| Compound | Case | Theory | Result |
|---|---|---|---|
| CdS | (110) slab, film thickness ~15 Å | DFT-PBE | lattice parameter a 4.183 Å; lattice parameter b 5.916 Å; mean nearest-neighbour (NN) spacing 2.525 Å; thickness t measured between outermost atomic centres 12.85 Å |
| HfSnS2Se2 | Cl substituting for S in a sheet, 8.33% Cl | DFT-PBEsol | density of electronic states g(E) within roughly 0.4 eV on either side of the Fermi level 0.098 states/eV per atom |